Simulation summary

Sc$_{3}$O [P6$_{3}$22], neutral vacant Sc site, 24-atom host supercell by HSE03 → density of states within about 0.4 eV of the Fermi level 0.927 states/eV per atom
Cd$_{4}$HgS$_{5}$(010) surface [Imm2], 10.3 Å slab by hybrid DFT (HSE06) → mean distance to the nearest neighbour 2.505 Å, distance between the film's outermost nuclei 8.596 Å, shortest distance between two atoms 2.462 Å